Zr3ZnS (#63) was studied in DFT-r2SCAN, where its shear modulus equals 39 GPa and its Young's modulus equals 106 GPa.
The (111) surface of LiBa2ZnFeN3 (Cc) was studied in DFT-r2SCAN, where its surface energy equals 0.56 J/m2.